(2×1)-reconstructed silicon (100) surface with one hydrogen atom bonded to each dimer atom, one impact of a neutral 25 eV Ar atom, impinging normally, impact parameters 0.35 Å (H, 1.4 Å above the top) and 0.28 Å (Si, at the top), slab 0 K by r2SCAN+rVV10 on r2SCAN geometries (remark: not checked against measurements; not converged with the k-mesh; one trajectory, not a mean) -> lasting energy change (of the relaxed slab and whatever left it, at rest, over the untouched slab and the free projectile) 7.88 eV
C in No. 227, Be_{C}–O_{C} center, charge 0, atom: C with 3 C at 1.51 to 1.52 Å and 1 Be at 1.63 Å, 1.6 Å from the defect by HSE06 ΔSCF on r2SCAN geometries (remark: such values missed their lab check; one k-point can split like atoms by about 0.3 eV) -> core-level C 1s binding-energy shift (relative to the perfect crystal) -2.61 eV
O3(ads) → O2(ads) + O(ads) on Ru(10-15) with 2.2 nm⁻² of preadsorbed trimethylenemethane, 1.35 nm² cell, tmm: trimethylenemethane by rev-vdW-DF2 (remark: not checked against measurements; an adsorbed state may be short-lived; it may split as it lands; the layer rearranges into a lower form than its reference; the layer has a lower arrangement that the search missed; the search may have missed a lower arrangement of the layer) -> reaction energy (each species adsorbed separately) -3.34 eV
clean AlSb(110), reaction AsH2C(CH3)3(g) → AsHC(CH3)3* + H* (dissociative adsorption; AsHC(CH3)3 goes to the Al atom and H to the Sb atom) at two bonded surface atoms (bare Al and bare Sb), 1.61 nm² cell by transition-state theory on r2SCAN+rVV10 (remark: this method missed its lab check on barriers) -> log10 of the rate constant of crossing the barrier in s⁻¹ (from the adsorbed state, 400 °C) 4.1, log10 of the rate constant of crossing the barrier in s⁻¹ (from the adsorbed state, 550 °C) 5.7, log10 of the rate constant of crossing the barrier in s⁻¹ (from the adsorbed state, 700 °C) 6.9
non-crystalline In-Zn oxide of metal composition In:Zn = 5:1, without defects by HSE06 on r2SCAN geometries (remark: such values missed their lab check; a learned potential made the glass) -> mean size of the quadrupole coupling C_Q of ⁶⁷Zn (highest of 7 quenched samples) 23.9 MHz, scatter (1σ) of the mean size of the quadrupole coupling C_Q of ⁶⁷Zn (over 7 quenched samples) 1.7 MHz
second transition state in the aqueous cleavage of the Si-O bond of Si(OH)-O at a corner of the cube Si8O12, whose other corners bear H (a cluster model of SiO2) by water (helped by H3PO4), 3 further explicit waters, etchant at 1 mol/L, associative path; at this point: Si-O breaks and H transfer by B3LYP-D4/C-PCM -> Si-O distance (bond to the leaving group) 2.086 Å, magnitude of the imaginary frequency 697 cm-1
the aqueous cleavage of the Si-Si bond of SiH(OSiH3)2-SiH3 (a cluster model of silicon's native oxide) by HF2⁻ with NH4⁺, 3 further explicit waters, etchant at 1 mol/L, its parts already together, associative path by ωB97M-V/SMD//B3LYP-D4 (remark: this method missed its lab check) -> Gibbs energy of the reactant complex relative to the separated reactants (25 °C) 39.2 kJ/mol, Gibbs energy of the first transition state relative to the separated reactants (Si-F forms and 2 H transfers, 25 °C) 54.9 kJ/mol, Gibbs energy of the intermediate relative to the separated reactants (adduct, 25 °C) 35.6 kJ/mol, Gibbs energy of the second transition state relative to the separated reactants (Si-Si breaks and 2 H transfers, 25 °C) 72.9 kJ/mol, Gibbs energy of the product complex relative to the separated reactants (25 °C) -121.4 kJ/mol
H-precovered 4H-SiC(0001) surface with bilayer steps, bare only where the reaction needs open sites, reaction SiH3Cl(g) → SiH3* + Cl* (dissociative adsorption) at two neighbouring atoms of a step's edge (bare C and bare C), 2.62 nm² supercell by RPBE//r2SCAN+rVV10 (remark: not checked against measurements) -> adsorption energy before reaction (negative if bound) 0.15 eV, reaction energy (from the separated reactants to the product) -0.86 eV
amorphous Ga-Zn oxide (Ga:Zn = 1:5), Zn atom (bonded to 4 O; 2.40 Å from the defect) at interstitial H (charge +1; as a hydroxyl; nearest metals Zn at 2.4 Å, Ga at 2.5 Å, Zn at 2.6 Å, Ga at 2.6 Å and Zn at 2.8 Å) by LAK on r2SCAN geometries (remark: such values missed their lab check; a learned potential made the glass) -> quadrupole coupling C_Q of ⁶⁷Zn 20.1 MHz
gas-phase reaction TiBr3F + HF → TiBr2F2 + HBr by ωB97X-D3(BJ) -> H-Br distance (new bond in the second product) 1.42 Å, H-Br Mayer bond order (new bond in the second product) 0.99
cleavage of one I atom from adsorbed CH3I to form CH3* and I* on the Sc/Si termination of ScSi(010) (axes chosen so that c < a < b) by harmonic transition-state theory on optB88-vdW//rev-vdW-DF2 (remark: the same calculation in rev-vdW-DF2 missed its lab check on barriers) -> log10 of the forward rate constant in s⁻¹ (200 °C) 12.8, log10 of the forward rate constant in s⁻¹ (300 °C) 12.9, log10 of the forward rate constant in s⁻¹ (400 °C) 13.0, log10 of the backward rate constant in s⁻¹ (300 °C, per site at unit coverages) -8.4, log10 of the reaction probability per collision from the gas (300 °C) 0.0
non-crystalline In-Zn oxide of metal composition In:Zn = 1:3, In atom (bonded to 5 O; 3.64 Å from the defect) at an O vacancy holding one H (charge -1; as H on metal; the missing O was bonded to 1 In and 3 Zn; nearest metals In at 1.7 Å, Zn at 1.9 Å, Zn at 2.0 Å, Zn at 2.2 Å and Zn at 3.1 Å) by LAK on r2SCAN geometries (remark: such values missed their lab check, which had only other elements; a learned potential made the glass; it may ionize in a larger cell; metals trap two of the electrons, and in HSE06 such forms are almost never as stable as charge +1) -> quadrupole coupling C_Q of ¹¹⁵In 310 MHz
Cu in No. 225, ordered alloy with As substituting for 1 of 16 Cu atoms, neutral Im-3m Cu15As cell, [110] uniaxial tensile loading, all other stresses relaxed to zero by r²SCAN -> true tensile stress (at 10% tensile strain) 4.28 GPa
clean zincblende ZnS(110), etch step COF2(g) → COF (on 1 S) + F (on 1 Zn) (COF2 breaking its C-F bond), 1.22 nm² supercell by HSE06-D3(BJ)//r2SCAN+rVV10 (remark: not checked against measurements; a lower path may exist) -> activation barrier (from the adsorbed state) 1.15 eV, transition-state energy (relative to the separated reactants) 0.66 eV, reverse barrier 0.50 eV, overall barrier (largest rise from any state to a later one) 1.15 eV
short-circuited stack of SrO-terminated SrRuO3(001) bottom electrode, tetragonal P4mm PbTiO3 (001) film and Pd(001) top electrode, film of 17 cation planes, TiO2-terminated on both sides, cubic SrRuO3 perovskite and fcc palladium adopting the film's in-plane lattice, abrupt single-domain model, polarized away from the top interface by r2SCAN+rVV10 (remark: not checked against measurements; carriers spilled into the film in r2SCAN+rVV10, so barriers and fields reflect a pinned band edge, not the interface) -> out-of-plane electric field in the film (negative if it opposes the polarization) -4.1 MV/cm
amorphous In-Ga oxide (In:Ga = 1:1), interstitial H (charge +1) by r²SCAN (remark: not checked against measurements; a learned potential made the glass; with the core hole its sign may differ; some sites include a lasting rearrangement of the glass) -> scatter (1σ) of the initial-state O 1s binding-energy shift (among 32 sites, each averaged over the O other than a hydroxyl's within 4 Å of the defect, relative to the same atoms without it) 0.07 eV
heterobilayer of PtSSe over PtSe2, stacked AbC AcB, with atomic planes Se, Pt, S from the bottom up in the upper layer, stacking sequence read from the bottom up, capital letters denote anions, lattice-matched by strain by LDA (remark: not checked against measurements) -> valence band maximum relative to the vacuum above -5.838 eV, conduction band minimum relative to the vacuum above -5.258 eV
(101) surface of α-cristobalite SiO2 with 4.9 Q³ silanols per nm², reaction O-W(NtBu)2(NMe2)* + H2O → O-W(NtBu)(NHtBu)(NMe2)(OH)* (addition across a double bond; following O-H* + W(NtBu)2(NMe2)2 → O-W(NtBu)2(NMe2)* + HNMe2; the grafted W is bonded to one O of the surface), cell area 1.63 nm² by transition-state theory on HSE06-D3(BJ)//r2SCAN+rVV10 (remark: not checked against measurements) -> log10 of the rate constant of crossing the barrier in s⁻¹ (from the adsorbed state, 300 °C) 7.5, log10 of the rate constant of crossing the barrier in s⁻¹ (from the adsorbed state, 400 °C) 8.2
wurtzite ZnO in No. 186, point defect Ni_{Zn}, charge 0, spin 1, about Cs symmetry, nucleus: Ni with 4 O at 1.96 to 1.99 Å, part of the defect and with the most spin by PBEsol on HSE06 geometries (remark: transition-metal guests' couplings missed their lab check; the orbital term is left out, and may be large) -> axial ⁶¹Ni hyperfine coupling b (A∥ = a + 2b) 9.01 MHz
P on In's site near the interface of pseudomorphic In0.5Ga0.5As on InP(001), 1.0 Å into the InP from interface 1, at a site bonded to 2 As + 2 P by HISS (remark: one site in one model; the same calculation in HSE06 missed its lab check) -> transition level above valence band of In0.5Ga0.5As (+2/+1) 0.57 eV, transition level above valence band of In0.5Ga0.5As (+1/0) 0.76 eV
TaP in No. 109, (001) surface, NbAs-type, 17.1 Å thick slab, relaxed (1×1) surface cell, cleaved between atomic layers 1.90 Å apart, one face Ta-terminated and the other P-terminated by r²SCAN (remark: r2SCAN probably overstates the clean faces' magnetism; the clean faces are a reconstruction, which may need heat to form) -> work function (on the side cut with Ta outermost) 4.37 eV, work function (on the side cut with P outermost) 5.61 eV
Sn-doped t-ZrO2 (P42/nmc, 6.25% Sn on cation sites), polar-phase (111) in-plane lattice, ε∥ = +2%, this phase in its lowest-energy epitaxial orientation, single quasirandom Zr30Sn2O64 supercell by HSE06 on r2SCAN+rVV10 geometries (remark: the same calculation in r2SCAN+rVV10 missed its lab check; the tetragonal cell is distorted, and is tetragonal only on average) -> energy relative to the polar Pca21 film 13.4 meV per formula unit
Rh Σ5 (001) twist GB (fcc) with In, Rh substitutional site, 1.1 Å off the boundary plane, 1 solute/0.72 nm² by r²SCAN (remark: this method missed its lab check) -> segregation energy from a substitutional site in bulk Rh (negative if bound) -0.36 eV
one rhodium atom incorporated in gamma-phase TiAl at the aluminum lattice site 2.7 Å below the (110) surface terminated by aluminum, 4-atom cell indexing by RPBE on rescaled rev-vdW-DF2 geometries (remark: the same calculation in rev-vdW-DF2 missed its lab check on pure metals) -> substitution energy (Rh taken from solid Rh, Al returned to solid Al) -0.67 eV, segregation energy (from the like site 5.5 Å deep, negative if this site is favored) -0.07 eV
alpha-Al2O3 in No. 167, Y_{Al}–Vac_{O} center, net spin moment: 1 μB for charge -1, 0 μB for charge -2 by HSE06 (remark: the spin is unsure; such energies were too low in their lab check) -> vertical photoionization energy (electron release from charge -2) 1.52 eV, vertical emission energy if radiative (hole capture at charge -2) 6.59 eV
BN in No. 216, point defect Cr_{B}, charge -2, spin 5/2, about Td symmetry, nucleus: B with 4 N at 1.55 to 1.57 Å, 4.41 Å from the atom with the most spin, mean of 12 alike by HSE06 (remark: in a test radical the isotropic part was over 25% off the all-electron value) -> principal ¹¹B hyperfine value (smallest in size) 0.04 MHz, principal ¹¹B hyperfine value (middle in size) -0.13 MHz, principal ¹¹B hyperfine value (largest in size) 0.69 MHz, core-polarization part of the isotropic ¹¹B hyperfine coupling -0.07 MHz
clean (10-10) surface of InN, reaction AlCl3(g) → AlCl2* + Cl* (dissociative adsorption; AlCl2 goes to the N atom and Cl to the In atom) at two top atoms that face each other across a trough (bare In and bare N), 1.61 nm² supercell by transition-state theory on RPBE//r2SCAN+rVV10 (remark: r2SCAN+rVV10 missed its lab check on barriers) -> log10 of the rate constant of crossing the barrier in s⁻¹ (from the adsorbed state, 400 °C) 8.9, log10 of the rate constant of crossing the barrier in s⁻¹ (from the adsorbed state, 550 °C) 9.5, log10 of the rate constant of crossing the barrier in s⁻¹ (from the adsorbed state, 700 °C) 9.9
an As dangling bond (backed by one As, one Ga and one In) with S in place of the As near the interface of Al2O3 on As-terminated In0.5Ga0.5As(001), 1.3 Å into the In0.5Ga0.5As from interface 2, the lower As-terminated (001) face of In0.5Ga0.5As against Al2O3 by TASK (remark: one site in one model; shallow levels aren't counted) -> stable charge with the Fermi level at the VBM of In0.5Ga0.5As 0.00 e, stable charge with the Fermi level at the CBM of In0.5Ga0.5As -2 e
reaction CH* → C* + H* on Si-terminated HfSi(210) (axes b < c < a) by harmonic transition-state theory on optB88-vdW//rev-vdW-DF2 (remark: the same calculation in rev-vdW-DF2 missed its lab check on barriers; the surface itself rearranges) -> log10 of the backward rate constant in s⁻¹ (300 °C, per site at unit coverages) 4.8
the reaction Mo(PhEt)2* → Mo(PhEt)* + PhEt* on Mo(110) precovered with 1.1 PhEt per nm², 1.75 nm² cell, PhEt: ethylbenzene by harmonic transition-state theory on RPBE//rev-vdW-DF2 (remark: any barrier to entering the layer is left out; only an estimate, as no saddle converged; may be too fast, as any rise to the separated fragments isn't counted) -> log10 of the reaction probability per collision from the gas (300 °C, if the layer doesn't block it) -23.7
Ag adatom defect in free-standing monolayer InSe by rev-vdW-DF2 (remark: a carrier spreads over the cell; its spin or shape changed in this method; such values missed their lab check) -> transition level above valence band (0/-1) 1.82 eV, transition level below conduction band (0/-1) -0.36 eV, transition level relative to the vacuum level (0/-1) -4.33 eV
one Cr adatom on freestanding perfect 1H-MoS2 monolayer with the in-plane lattice expanded by 4% biaxially by HSE06+rVV10 on r2SCAN+rVV10 geometries (remark: not checked against measurements; assumes that the spin changes freely) -> barrier to pass through the sheet from where it lands 1.95 eV